LDA gives polar orthorhombic (Pca21) ZrO2 with Y on 6.25% of the cation sites and compensating vacancies on 1.56% of the O sites (one Zr30Y2O63 quasi-random supercell as a single-domain (001) film, equibiaxial strain of +1%, Voigt axes set with 1 on the long axis and 3 on the polarization vector counted from the fluorite structure) (remark: not checked against measurements) an elastic tensor component C44 of 79 GPa, an elastic tensor component C55 of 76 GPa and an elastic tensor component C66 of 107 GPa.

r2SCAN with HSE06 band edges gives a Mo_{Si} center in Si2ON2 in Cmc21 (optimal growth conditions for doping, Mo at 0 eV and Si at -1.53 eV on a chemical-potential scale where the pure elements are 0) (remark: an unsure finite-size correction; not checked against measurements) an energy of formation for net charge -3 with the electron chemical potential at the VBM of 19.25 eV and an energy of formation for net charge -4 with the electron chemical potential at the VBM of 26.37 eV.

r²SCAN predicts that W at an Ti site in a-TiN (mean value over the sites sampled) (remark: a learned potential made the glass) has a W Bader charge of 1.36 e, a W Bader volume of 14.9 Å^3, a W magnetic moment of 0.0 μ_B and a d_min(W–X), X = any neighbouring atom of 2.00 Å.

optB88-vdW//r2SCAN+rVV10 predicts that the reaction O-[C3H9Si]* + HfI4 → O-HfI3* + [C3H9Si]I at a full inhibitor layer of (dimethylamino)trimethylsilane (bound by SiMe3(NMe2) + H* → SiC3H9* + C2H7N; 2.8 per nm²) on a-SiO2 (4.1 OH/nm²) (A = 1.45 nm² per cell) (remark: not checked against measurements; one patch of a glass that a learned potential made; the slab has a lower form) has a transition-state energy relative to the separated reactants of 1.43 eV, a surface reaction barrier starting from the adsorbed state of 2.06 eV, an adsorbed-product state energy with respect to the isolated reactants of -0.21 eV and a reaction energy from the separated reactants to the separated products of -0.31 eV.

LAK ΔSCF on r2SCAN geometries predicts that a Zn atom (neighbours O at 1.88, 1.89, 1.92 and 2.11 Å; nearest metal Ga at 2.95 Å; 2.75 Å from the defect) at an O vacancy (charge +2; the missing O was bonded to 1 Ga and 3 Zn; nearest metals Zn at 2.0 Å, Zn at 2.5 Å, Zn at 2.7 Å, Ga at 2.8 Å and Ga at 3.1 Å) in amorphous indium gallium zinc oxide with an atomic ratio of In:Ga:Zn = 1:3:6 (remark: not checked against measurements; a learned potential made the glass; includes a lasting rearrangement of the glass; without the cell's charged background, about 0.2 eV higher per unit of positive charge) has a Zn 2p core-level binding energy shift relative to the Zn average in the defect-free film of -0.66 eV.

r2SCAN+rVV10 gives sphalerite-type Ga0.75Sc0.25N with B occupying 2.08% of the cation sublattice (no applied stress, one SQS realization with cell contents Ga35Sc12BN48) a volume per cation site of 23.77 Å^3.

ωB97M-V//ωB97X-D3(BJ) predicts that the gas-phase dissociation GaHMe2⁺ → GaMe2 + H⁺ (remark: not checked against measurements) has a 0 K dissociation energy of 7.95 eV.

ωB97X-D3(BJ) predicts that the pre-reactive complex for the oxidative addition reaction MoCl4 + SiH4 → MoH(SiH3)Cl4 in the gas phase (on the triplet surface) has an entropy relative to the separated reactants at 298 K and 1 bar of -118.5 J/(mol K), a Hirshfeld charge of the first reactant fragment of -0.07 e and a fragment spin population of reactant 1 of 1.98.

HSE gives a single oxygen vacancy co-decorated with H and F near the amorphous Al2O3/amorphous InGaZnO4 heterointerface (1.5 Å deep in a-InGaZnO4, measured from interface 1) (remark: one site in one model; a nearby site is lower; a lower state of another sort isn't counted; a lower structure may be missing; not checked against measurements) a reaction energy of passivation referenced to H2 and F2 molecules (exothermic < 0), Fermi level at amorphous InGaZnO4 mid-gap of -5.35 eV and a passivation reaction energy (negative if exothermic) from HF (Fermi level at mid-gap of amorphous InGaZnO4) of -2.45 eV.

HISS gives a germanium dangling bond with two Si back-bonds and one Ge back-bond near the SiO2/Si0.25Ge0.75(001) interface, Si0.25Ge0.75 relaxed (1.4 Å into the Si0.25Ge0.75 from interface 1, total charge +1, reaction: Ge-H + H on an anion → bare Ge + H2) (remark: one path at one site in one model; the same calculation in HSE06 missed its lab check) a relative TS energy (reference: neutral dangling bond alone + H2 gas + hole at Ev of Si0.25Ge0.75) of 0.48 eV and a final-state energy relative to the isolated neutral dangling bond, gas-phase H2 and a hole at the Si0.25Ge0.75 VBM of 0.03 eV.

scalar-relativistic r2SCAN predicts that an isolated pair of neutral Sb atoms (lowest electronic state found, spin-unrestricted) has a ⟨S²⟩ value at R = 0.35 Å of 0.00, a ⟨S²⟩ value at R = 0.4 Å of 0.00, a ⟨S²⟩ value at R = 0.45 Å of 0.00, a ⟨S²⟩ value at R = 0.5 Å of 0.00, a ⟨S²⟩ value at R = 0.6 Å of 6.01 and a ⟨S²⟩ value at R = 0.7 Å of 6.01.

transition-state theory on rev-vdW-DF2//r2SCAN+rVV10 predicts that the reaction [C4H9S]* + HfCp2Cl2 → Cl* + [C4H9S]Hf(C5H5)2Cl (HfCp2Cl2 = dichlorobis(cyclopentadienyl)hafnium) at a full inhibitor layer of butanethiol (bound by BuSH → C4H9S* + ½ H2; 6.1 per nm²), less one molecule per cell, on bare copper(111) (A = 1.48 nm², P = 10 Pa) (remark: not checked against measurements; an inhibitor lifts off the surface, over an unknown barrier; from a constrained structure, not a true saddle; with estimated vibrations) has a lg(k/s⁻¹) for the reaction starting from the adsorbed state, 250 °C of -19.6.

scalar-relativistic r2SCAN predicts that an isolated neutral Cs–Cs atom pair (spin-polarized (unrestricted), lowest state found) has a number of spin-up minus spin-down electrons with the atoms 3.75 Å apart of 0.00 and a number of spin-up minus spin-down electrons with the atoms 4 Å apart of 0.00.

r2SCAN-D4//PBE0-D3(BJ) gives the gas-phase reaction W(vtms)(CO)5 → W(CO)5 + SiMe3(vinyl) (vtms: vinyltrimethylsilane) (remark: this method missed its lab check) a BDE_298 of 141.8 kJ/mol.

RPBE//r2SCAN+rVV10 gives initially clean NiAl(110) after adsorption of 1.1 Cl atoms per nm² (surface area of 0.92 nm² per cell) (remark: r2SCAN+rVV10 missed its lab check on level shifts) an electronic work function of 4.58 eV and a shift in work function (ΔΦ) caused by the surface modification of -0.04 eV.

r2SCAN+rVV10 predicts that the reaction [C4H10O3Si]H* + MoCl5 → [C4H10O3Si]MoCl4* + HCl at a full inhibitor layer of butyltrihydroxysilane (bound by Si(nBu)(OH)3 → SiC4H11O3* + ½ H2; 5.4 per nm²), less one molecule per cell, on bare tungsten(110) (A = 1.48 nm² per cell) (remark: an unconfirmed saddle; the reference layer relaxed to a lower form) has a q_Bader of the reacting O atom at the transition state of -1.52 e, a q_Bader of the reacting H atom at the transition state of 0.37 e, a q_Bader of the reacting Mo atom at the transition state of 1.78 e and a q_Bader of the reacting Cl atom at the transition state of -0.31 e.

r2SCAN+rVV10 gives Mo(CO)6 adsorbed on a full inhibitor layer of pivalic acid (bound by tBuCOOH + NH2* → C5H9O2* + NH3; 3.4 per nm²) on non-crystalline Si3N4 with 4.3 surface NH2 and 4.3 surface NH per square nanometer (A = 1.16 nm² per cell) (remark: not checked against measurements; one patch of a glass that a learned potential made; the slab has a lower form) a molecular E_ads, negative for exothermic adsorption of -0.37 eV.

HSE06 + one-dimensional multiphonon theory predicts that Li_{Zn}-Va_{In} in InGaZnO4 in P2/m (cation-ordered structure, In site coordinated by 6 O, average distance 2.19 Å, total magnetic moment 2 μB for q = -2 and 1 μB for q = -3) (remark: one charge is never the lowest (negative U); the pair isn't bound at some charges; from an extrapolated curve; near or past the s-wave limit, so it only shows fast capture; such values missed their lab check badly, and real capture can be far faster) has a hole capture cross section by direct multiphonon emission at 300 K for the defect in charge state -3 of 7e-14 cm², a hole capture cross section by direct multiphonon emission at 150 K for the defect in charge state -3 of 9.6e-14 cm², a hole capture cross section by direct multiphonon emission at 450 K for the defect in charge state -3 of 6.1e-14 cm², a hole capture coefficient Cp at 300 K by direct multiphonon capture, initial charge state -3 of 5.7e-07 cm³/s and an Ea of the hole-capture cross-section σp(T) around 300 K (initial charge state q = -3) of -0.01 eV.

PBE0-D3(BJ)/SMD//B3LYP-D4 gives the aqueous cleavage of the Zn-O bond of Zn(OH)(H2O)2-OGa(OH)2(H2O) (a cluster model of an oxide of In, Ga, Zn or Sn, such as IGZO or ITO) by water (microsolvated by 3 additional waters, hydrolysis in pure water) (remark: this method missed its lab check; the change with temperature is unreliable; the metal has fewer neighbors than in many solids, so may react far more easily than its film; the metal may hold too few waters; ωB97M-V's barriers on metals are below measured ones; forms with a further bridge, which can be much lower, were left out) a base-10 logarithm of the per-bond Eyring rate (s⁻¹) in neat water at 80 °C of 7.1 and a base-10 logarithm of the per-bond Eyring rate (s⁻¹) in neat water at 160 °C of 6.8.

r2SCAN+rVV10 gives Si(OEt)4 adsorbed on fluorinated wurtzite ZnO(10-10), with 11.9 F per nm² (molecularly adsorbed at 0.50 per nm²) (remark: not checked against measurements; the surface is metastable, as it has a lower form; a bond of the surface opens) a ΔE_ads (negative means binding) of -1.98 eV.

GGA-PBEsol predicts that wurtzite Al0.75Sc0.25N with La on 12.5% of the cation sites (stress-free, one quasi-random Al30Sc12La6N48 cell, single domain) (remark: not checked against measurements) has an elastic tensor component C11 of 228 GPa, an elastic tensor component C12 of 130 GPa, an elastic tensor component C13 of 114 GPa, an elastic tensor component C33 of 198 GPa and an elastic tensor component C44 of 71 GPa.

r²SCAN predicts that a Ga atom (bonded to 4 O; 3.92 Å from the defect) at interstitial H (charge -1; as H on metal; nearest metals Zn at 1.9 Å, In at 1.9 Å, Ga at 2.6 Å, In at 2.8 Å and Zn at 2.8 Å) in amorphous indium gallium zinc oxide with an atomic ratio of In:Ga:Zn = 1:3:2 (remark: such values missed their lab check; a learned potential made the glass; usually not the lowest form at this charge; includes a lasting rearrangement of the glass) has a C_Q (e²qQ/h) of ⁷¹Ga of -19.9 MHz and an EFG asymmetry parameter η of 0.73.

r2SCAN + Boltzmann transport with a constant mean free path gives KB6 in Pm-3m (r²SCAN geometry) (remark: not checked against measurements) a [ρ(B) − ρ(0)]/ρ(0) (orbital, B ⊥ J, mean of three axes, Bλ = 100 T nm) of 0.31 %, a [ρ(B) − ρ(0)]/ρ(0) (orbital, B ⊥ J, mean of three axes, Bλ = 1000 T nm) of 14 %, a longitudinal orbital MR (three-axis average, field × mean free path = 100 T nm) of 0.13 % and a longitudinal orbital MR (three-axis average, field × mean free path = 1000 T nm) of 2.9 %.

r2SCAN+rVV10//rev-vdW-DF2 gives Ta(CH3O)5(a) + H(a) → Ta(CH3O)4(a) + CH3OH(a) on Al3Ta(110) (Al-terminated) (remark: the same calculation in rev-vdW-DF2 missed its lab check) an activation energy relative to the separately adsorbed reactants of 1.83 eV.

ωB97M-V//PBE0-D3(BJ) gives the gas-phase reaction MnCp2 → MnCp + Cp (remark: not checked against measurements; a ground state's spin is unsure) a BDE_298 of 306.0 kJ/mol, a free energy change ΔG for the reaction at 298 K, 1 bar of 260 kJ/mol, a free energy change ΔG for the reaction at 500 K, 1 bar of 226 kJ/mol and a free energy change ΔG for the reaction at 700 K, 1 bar of 192 kJ/mol.

rev-vdW-DF2//r2SCAN+rVV10 predicts that HF-covered Si(100), 0.8 molecules/nm² adsorbed on the clean p(2×2) buckled-dimer reconstruction (surface area of 1.18 nm² per cell) (remark: r2SCAN+rVV10 missed its lab check on level shifts) has a shift of the vacuum level from the unmodified surface, relative to the potential deep in the slab of 0.12 eV.

HSE06 on r2SCAN geometries gives CeO2 in Fm-3m (fluorite structure, (111)[11-2] shear, other stress components relaxed) (remark: the same calculation in r2SCAN missed its lab check; in r2SCAN an instability sets in before the peak) a τ_ideal (est. at r2SCAN γ_peak) of 16.4 GPa.

LAK on r2SCAN geometries gives an O atom (neighbours Ga at 1.86 Å (which has 4 O), Ga at 1.94 Å (3 O), Zn at 1.94 Å (4 O); 3.08 Å from the defect) at an O vacancy (charge 0; the missing O was bonded to 1 Ga and 2 Zn; nearest metals Ga at 1.4 Å, Zn at 1.6 Å, Zn at 2.2 Å, Ga at 3.1 Å and Ga at 3.5 Å) in amorphous Ga-Zn oxide (Ga:Zn = 1:1) (remark: such values missed their lab check; a learned potential made the glass) a ¹⁷O quadrupole coupling C_Q (eQV_zz/h) of 3.80 MHz and an EFG asymmetry parameter η of 0.74.

PBEsol ΔSCF on r2SCAN+rVV10 geometries gives a surface Ru atom (bonded to H and 9 Ru; level with the adsorbate-free surface's top heavy atom; one of 2 alike) beside the adsorbed product of the step OMe* → H2C=O* + H* (earlier: OMe is adsorbed alone) on clean (0001) surface of ruthenium (adsorption density 0.99 nm⁻²) (remark: the product may have lower forms) a Ru 3d5/2 BE (vs. EF, one-point calibration to experiment) of 279.70 eV and a binding energy offset of the ruthenium 3d5/2 photoemission peak from the substrate's own peak of -0.30 eV.

r2SCAN-D4//ωB97X-D3(BJ) gives the gas-phase dissociative ionization e⁻ + PH(NMe2) → P(NMe2) + H⁺ + 2 e⁻ (remark: not checked against measurements) a reaction threshold energy from thermochemistry at 0 K of 16.79 eV.

optB88-vdW//r2SCAN+rVV10 predicts that the reaction Hf(OiPr)4 → Hf(OiPr)3* + OiPr* (Hf(OiPr)4 = tetraisopropoxohafnium) on a-Al2O3 (7.2 OH/nm²) (A = 2.22 nm² per cell) (remark: r2SCAN+rVV10 missed its lab check on barriers; a higher saddle may lie on the way; an unconfirmed saddle; includes a surface proton's move; one patch of a glass that a learned potential made; other bonds change too; the saddle may be that of another motion; the slab has a lower form) has a surface reaction barrier starting from the adsorbed state of 0.14 eV.

transition-state theory on ωB97M-V//r2SCAN+rVV10 predicts that the reaction Hf(NMe2)4 → HfC8H24N4(H)* (in which the surface's O-H bond parts, with what it took from the surface in brackets; Hf(NMe2)4 = tetrakis(dimethylamido)hafnium) at a full inhibitor layer of 3-hexyne (bound by hexyne + H* → C6H11*; 2.5 per nm²), less one molecule per cell, on a-HfO2 (6.7 OH/nm²) (A = 1.19 nm², P = 10 Pa) (remark: not checked against measurements; an unconfirmed saddle; one patch of a glass that a learned potential made; the product can fall back, so it assumes a further step that takes 1 s; with estimated vibrations) has a log10 of the net rate per site in s⁻¹ at 150 °C, ignoring competing reactions of 0.1, a log10 of the net rate per site in s⁻¹ at 250 °C, ignoring competing reactions of -3.9 and a log10 of the net rate per site in s⁻¹ at 350 °C, ignoring competing reactions of -6.6.